Compound & Space group & System & Method & Remark & Result \\
\hline
adsorbed SiH$_{4}$ on tetragonal WSi$_{2}$(112) (Si termination, 8.0 Cl/nm² preadsorbed) & - & periodic surface cell of 1.24 square nanometres & rev-vdW-DF2 & this method missed its lab check on clean surfaces; the surface itself rearranges; the layer rearranges into a lower form than its reference; may include a further rebuilding of the surface & adsorption energy, with more negative values meaning stronger binding -0.24 eV; coverage-induced change in adsorption energy from the clean surface (positive if weaker) 0.00 eV \\
near-interface interstitial H atom in the Al$_{2}$SiO$_{5}$-on-GaN(0001) stack & - & GaN side of interface 2, 5.1 Å in, N face (000$\bar{1}$) against Al$_{2}$SiO$_{5}$, bonds to 1 N when q = +1, to 3 Ga when q = -1 & r²SCAN & one site in one model; one charge is only metastable; the same calculation in HSE06 missed its lab check & thermodynamic charge transition level ε(+1/0) referenced to the GaN valence band maximum 3.71 eV; thermodynamic charge transition level ε(+1/-1) referenced to the GaN valence band maximum 2.58 eV \\
the aqueous cleavage of the Ge-O bond of Ge(OGeH3)2(OH)-OGeH3 (a cluster model of GeO2) by HF2⁻ & - & 3 further explicit waters, etchant at 1 mol/L, associative path & LC-ωPBE-D3(BJ)/SMD//B3LYP-D4 & this method missed its lab check & Gibbs energy of activation at 25 °C taken as the largest increase from the reactants or any preceding minimum 44.6 kJ mol⁻¹; common logarithm of the transition-state theory (TST) rate per bond per second in 1 molar etchant at 25 °C 5.0 \\
zinc-blende GaAs & F-43m & Be on Ga's site next to a vacancy of Ga, charge -1, Cs symmetry, local vibrational mode: the 3rd highest of 3 & RPBE at r2SCAN's lattice & the ground state's spin is unsure & harmonic wavenumber for a supercell of 64 lattice sites with single-k-point sampling 470 cm-1 \\
α-cristobalite SiO$_{2}$(101) with 4.9 single silanols per nm², after adding 2.5 HF per nm² & - & one impact of a neutral 50 eV Ar atom, perpendicular impact, aimed 1.30 Å laterally from an O atom lying 1.1 Å beneath the top and 0.26 Å from a Si atom 2.1 Å beneath the top, 0 K slab & r2SCAN+rVV10 on r2SCAN geometries & not checked against measurements; a longer run might end differently; one trajectory, not a mean & E(relaxed slab) + E(departed species at rest) − E(initial slab) − E(free projectile) 4.77 eV \\
interstitial H in amorphous In-Ga-Zn-O with an In:Ga:Zn atomic ratio of 2:3:1 & - & - & DD-PBE0 & a learned potential made the glass; not checked against measurements; in r2SCAN it would probably ionise first at some sites & σ of the lowest single-hop E$_{m}$ over sites (H transfer from metal to metal, charge -1) 0.32 eV \\
CH$_{3}$OH adsorbed on Mo(321) with a precoverage of 3.0 (CH$_{3}$)$_{3}$CN nm⁻² & - & periodic surface cell of 1.67 square nanometres & RPBE//rev-vdW-DF2 & the same calculation in rev-vdW-DF2 missed its lab check on clean surfaces; the layer has a lower arrangement that the search missed; the search may have missed a lower arrangement of the layer & adsorption energy, with more negative values meaning stronger binding 0.01 eV \\
Rh$_{3}$Li & #44 & no grain boundaries, completely diffuse surface scattering, orientation average & r2SCAN with spin–orbit coupling + a Boltzmann size-effect model & not checked against measurements; its bulk resistivity comes from a calculation that missed its lab check & electrical resistivity at T = 295 K for a square cross-section interconnect line with 5 nm width 29.0 μΩ cm; electrical resistivity at T = 295 K for a square cross-section interconnect line with 10 nm width 21.0 μΩ cm; electrical resistivity at T = 295 K for a square cross-section interconnect line with 20 nm width 17.0 μΩ cm; electrical resistivity at T = 295 K for a square cross-section interconnect line with 50 nm width 14.7 μΩ cm \\